formula	symmetry	case	functional	maximum S²σ/τ at 300 K [×10¹⁰ W/(m K² s)]	maximum S²σ/τ at 600 K [×10¹⁰ W/(m K² s)]	maximum S²σ/τ at 900 K [×10¹⁰ W/(m K² s)]
lithium yttrium double tungstate (LiYW2O8)	P2/c	hole-type charge carriers	HSE06 + SOC	8.7	16	18